{"formula": "Hf₂TiPt₉", "sg": "P3̄m1", "xc": "MACE-MPA-0 (machine-learned potential)", "isotropic aggregate VS [km s⁻¹]": 2.385, "Debye temperature ΘD from the average sound velocity [K]": 315.4}